Compound & Space group & Theory & Result \\
\hline
MnAu$_{5}$Al & P4/mmm, tetragonal & r2SCAN & elastic stiffness constant C$_{11}$ 163 GPa; elastic stiffness constant C$_{12}$ 102 GPa; elastic stiffness constant C$_{13}$ 119 GPa; elastic stiffness constant C$_{33}$ 161 GPa; elastic stiffness constant C$_{44}$ 44.8 GPa; elastic stiffness constant C$_{66}$ 17.0 GPa \\
CaCd$_{2}$Br$_{6}$ & C2/m, monoclinic & r2SCAN+rVV10 & formation energy -1.46 eV/atom \\
Ba3Ca & Immm & r2SCAN & electronic DOS at the Fermi energy 0.55 per eV per atom \\
Ba5AuP & P21/m & r2SCAN+rVV10 & total magnetic moment per atom 0.00 μ_B/atom \\
GdBi$_{3}$O$_{4}$Br$_{4}$ & P4mm, tetragonal & r2SCAN+rVV10 & Gd–O nearest-neighbor distance 2.28 Å; Bi–O nearest-neighbor distance 2.31 Å; Bi–Br nearest-neighbor distance 3.16 Å; Gd–Br nearest-neighbor distance 3.16 Å \\
Sc$_{2}$Pd$_{5}$In & Pbam, orthorhombic & r2SCAN & spectral reflectance R(λ) at 450 nm 57 %; spectral reflectance R(λ) at 550 nm 55 %; spectral reflectance R(λ) at 633 nm 56 %; spectral reflectance R(λ) at 650 nm 55 % \\
FrAuS$_{2}$ & Cmcm, orthorhombic & r2SCAN+rVV10 & francium electric field gradient (V$_{zz}$) -15.4 ×10²¹ V/m²; EFG asymmetry (Fr) 0.51; sulfur electric field gradient (V$_{zz}$) -17.2 ×10²¹ V/m²; EFG asymmetry (S) 0.22; abs(C$_{Q}$) for S 28.8 MHz; highest S NQR frequency 14.5 MHz \\
Bi$_{4}$TaO$_{8}$Cl & P4/mmm, tetragonal & r2SCAN & crystal density 9.26 g/cm^3 \\
YRh$_{3}$P$_{2}$ & C2/m, monoclinic & r2SCAN & Drude plasma energy ħΩ_p 2.24 eV; square root of the mean-square Fermi velocity 3.36 ×10⁵ m/s; ρλ 35.6 ×10⁻¹⁶ Ω m²; ω$_{p}$,min 1.20 eV; largest principal plasma frequency 2.66 eV; figure of merit ρλ along the optimal transport axis 25.9 ×10⁻¹⁶ Ω m² \\
FeTe$_{3}$O$_{7}$Br & P2$_{1}$/c, monoclinic & r2SCAN+U & energy offset ΔE to the next same-spin valence band 0.09 eV \\
La3NiAl3Ge2 & P-62m & r2SCAN & computed band gap E$_{g}$ 0.00 eV \\
C$_{13}$H$_{11}$Br$_{2}$NO & P$\bar{1}$, triclinic & r2SCAN+rVV10 & oxygen electric field gradient (V$_{zz}$) -14.0 ×10²¹ V/m²; EFG asymmetry (O) 0.81; abs(C$_{Q}$) for O 8.66 MHz; highest O NQR frequency 2.37 MHz; nitrogen electric field gradient (V$_{zz}$) -2.14 ×10²¹ V/m²; EFG asymmetry (N) 0.35 \\
LuTiO3 & Pnma & r2SCAN+U & elastic stiffness constant C$_{11}$ 346 GPa; elastic stiffness constant C$_{12}$ 167 GPa; elastic stiffness constant C$_{13}$ 159 GPa; elastic stiffness constant C$_{22}$ 242 GPa; elastic stiffness constant C$_{23}$ 105 GPa; elastic stiffness constant C$_{33}$ 306 GPa \\
PdGeSe$_{4}$ & P2/m, monoclinic & r2SCAN+rVV10 & Pd–Se nearest-neighbor distance 2.50 Å; Ge–Se nearest-neighbor distance 2.51 Å \\
BaSr2In6 & P6/mmm & r2SCAN & average QTAIM charge of Ba 1.25 e; average QTAIM charge of Sr 1.41 e; average QTAIM charge of In -0.68 e \\
C$_{14}$H$_{4}$N$_{4}$F$_{6}$ & P$\bar{1}$, triclinic & r2SCAN + spin-orbit coupling & E$_{g}$ (r2SCAN+SOC) 2.29 eV \\